1. C40 tantalum disilicide, (11-22)-oriented surface: r2SCAN+rVV10 surface energy σ 2.56 J/m2
2. Hf2TiO6 [Pbcn], (010) surface: r2SCAN+rVV10 ionisation energy 7.67 eV
3. Ho<sub>5</sub>ZnSe<sub>4</sub> [#87]: DFT (r2SCAN) (remark: 4f moments left out) magnetic moment 0.00 Bohr magnetons per atom
4. half-Heusler LiAlSi: DD-RSH-CAM computed DD-RSH-CAM minimum direct gap minus fundamental gap 1.79 eV
5. SrNi<sub>2</sub>P<sub>4</sub> [#70], (001)-oriented surface, ISPIN = 1: DFT (r2SCAN) surface energy σ 0.83 J/m2
6. HfZr<sub>7</sub> [#71]: DFT (r2SCAN) V/N 23.1 A^3/atom
7. Cd<sub>3</sub>BeTe<sub>4</sub> [#121]: hybrid DFT (HSE06) V/N 31.6 A^3/atom
8. SrZnOSe [#186]: DFT (r2SCAN) ρ 4.98 g/cm^3, formation energy ΔE<sub>cp</sub> relative to the most competing phases -3 meV per atom, cohesive energy (E<sub>coh</sub>) 4.16 eV atom⁻¹